{"compound": "amorphous In-Ga-O with In:Ga = 1:5", "system": "O atom (bonded to 2 In and 2 Ga; 3.36 Å from the defect) at interstitial H (charge -1; as H on metal; nearest metals Ga at 1.5 Å, In at 2.3 Å, Ga at 2.3 Å, Ga at 3.5 Å and Ga at 3.5 Å)", "method": "DFT-r2SCAN", "remark": "such values missed their lab check; a learned potential made the glass; usually not the lowest form at this charge; includes a lasting rearrangement of the glass", "oxygen-17 quadrupolar coupling C_Q [MHz]": 2.33, "electric field gradient asymmetry parameter": 0.69}
{"compound": "Ge(100)-(2×1), with one H on each dimer atom", "system": "etch step Br2(g) → Br (held as an anion, near the surface but with no covalent bond to it) + Br (on a further Ge and a further Ge), with the surface's Ge-Ge parted (the first reaction of Br2 near the Ge-Ge back bond of (*Ge)2GeBr2; once the site has reacted with 1 HBr), 1.28 nm² cell", "method": "HSE06-D3(BJ)//r2SCAN+rVV10", "remark": "not checked against measurements", "reactant adsorption energy (negative if bound) [eV]": -0.53, "E(product) − E(separated reactants) [eV]": -0.83}
{"compound": "O vacancy near the a-HfO2/monolayer-WSe2 interface", "system": "site in the amorphous HfO2 film, 6.3 Å off interface 1, CN = 3 (Hf)", "method": "HSE06+D3(BJ)", "remark": "one site in one model; shallow levels aren't counted; a nearby site is lower; a lower state of another sort isn't counted; includes a wider rearrangement of the stack; a lower structure may be missing", "lowest-energy charge state throughout the monolayer WSe2 gap [e]": 2}
{"compound": "amorphous In-Zn oxide (In:Zn = 5:1)", "system": "O atom (bonded to 4 In; 3.10 Å from the defect) at interstitial H (charge -1; as a hydroxyl; nearest metals Zn at 2.2 Å, In at 2.3 Å, In at 2.6 Å, In at 2.8 Å and In at 3.4 Å)", "method": "LAK on r2SCAN geometries", "remark": "such values missed their lab check; a learned potential made the glass; it may ionize in a larger cell; metals trap two of the electrons, and in HSE06 such forms are almost never as stable as charge +1", "oxygen-17 quadrupolar coupling C_Q [MHz]": 1.84}
{"compound": "Rh in place of one Ni atom 0.7 Å below the Ni-terminated δ-Ni2Si(100) surface", "system": "axes b < a < c", "method": "rev-vdW-DF2", "height h of Rh above the top atoms of the bare surface [Å]": -0.51, "distance of Rh from the ideal lattice position [Å]": 0.17, "shortest d(Rh–Si) [Å]": 2.32, "shortest d(Rh–Ni) [Å]": 2.61, "Rh Bader charge [e]": -0.90, "maximum relaxation distance of any host atom [Å]": 0.10}
{"compound": "oxygen vacancy in amorphous In–Hf–Zn–O (In:Hf:Zn = 3:1:2)", "method": "HISS", "remark": "a learned potential made the glass; not checked against measurements; in r2SCAN it would probably ionise first at most sites; a larger cell would probably lower r2SCAN's barrier at most sites", "σ over sites of the lowest single-hop barrier for vacancy migration, charge 0 [eV]": 0.87}
{"compound": "the aqueous cleavage of the Sc-O bond of Sc(OH)F(H2O)-OSc(OH)2(H2O) (a cluster model of Sc2O3) by F⁻", "system": "3 further explicit waters, etchant at 1 mol/L, an alternative to the lowest path found, a path on which the metal first binds the new group", "method": "ωB97M-V/SMD//B3LYP-D4", "remark": "this method missed its lab check; the metal has fewer neighbors than in many solids, so may react far more easily than its film; the metal may hold too few waters; ωB97M-V's barriers on metals are below measured ones; forms with a further bridge, which can be much lower, were left out", "maximum Gibbs energy rise from the reactants or any minimum to a later transition state at 25 °C [kJ mol⁻¹]": 43.6}
{"compound": "gaseous Zr(CF3)Cl3", "system": "name: trichloro(trifluoromethyl)zirconium", "method": "G0W0@ωB97X-D3(BJ)//ωB97X-D3(BJ)", "remark": "not checked against measurements", "IE of occupied level 13, numbered from the top with degenerate levels merged [eV]": 37.8, "IE of occupied level 14, numbered from the top with degenerate levels merged [eV]": 39.4, "IE of occupied level 15, numbered from the top with degenerate levels merged [eV]": 39.8}
{"compound": "initially bare TiN(100), then modified (N replaced by O: 5.6 per nm²)", "system": "recoil ejection of TiO2 from the surface, kick along the outward normal to the group TiO2 as a whole with ligands that it shared with its neighbours, which has 3 Ti-N and 8 O-Ti bonds to the surface and whose Ti lies 0.27 Å below the highest atom, 0.71 nm² cell at 0 K, one trajectory after a recoil of 17.42 eV", "method": "r2SCAN molecular dynamics", "force pulling the TiO2 fragment back toward the surface at 8.35 fs [eV/Å]": 4.89, "force pulling the TiO2 fragment back toward the surface at 17.23 fs [eV/Å]": 5.60, "force pulling the TiO2 fragment back toward the surface at 26.5 fs [eV/Å]": 6.39, "force pulling the TiO2 fragment back toward the surface at 36.37 fs [eV/Å]": 5.16, "force pulling the TiO2 fragment back toward the surface at 50.58 fs [eV/Å]": 1.91, "force pulling the TiO2 fragment back toward the surface at 63.08 fs [eV/Å]": 2.68}
{"compound": "alpha-quartz silica", "space_group": "P3221", "system": "pair made of As incorporated on the Si sublattice and Ga incorporated on the Si sublattice, charge state -1, total spin 1/2, approximate point group C1", "method": "r2SCAN on HSE06 geometries", "remark": "this charge is never the stable one", "summed spin population Σρ(As) [electrons]": 0.37, "summed spin population Σρ(Ga) [electrons]": 0.01, "summed spin population Σρ(O) [electrons]": 0.61, "summed spin population Σρ(Si) [electrons]": 0.01}
{"compound": "wurtzite AlN", "space_group": "P63mc", "system": "interstitial Pt, neutral, 1e20 defects/cm³, averaged over directions", "method": "HSE06 (partly with r2SCAN force constants) + T-matrix and Boltzmann transport", "remark": "the same calculation in r2SCAN missed its lab check", "LTC at 300 K with a 20 nm boundary MFP [W/m·K]": 24.2, "LTC at 300 K with a 100 nm boundary MFP [W/m·K]": 43.3, "LTC at 300 K with a 1000 nm boundary MFP [W/m·K]": 58.1}
{"compound": "La-doped polar orthorhombic Hf0.5Zr0.5O2 (Pca2₁) with La on 12.5% of cation sites and charge-compensating vacancies on 3.12% of O sites", "system": "(001) film with εxx = εyy = 0% in the film plane, one Hf14Zr14La4O62 SQS supercell, homogeneous reversal via space group Pbcm, O atoms traversing the cation planes", "method": "DFT-PBEsol", "remark": "the same calculation in r2SCAN+rVV10 missed its lab check; includes an atom's hop to another site; real films switch at far lower fields", "intrinsic coercive field from the maximum slope of the switching path, forward [MV/cm]": 17.9, "backward-switching intrinsic Ec, from the steepest gradient of the energy–polarization path [MV/cm]": 30.7}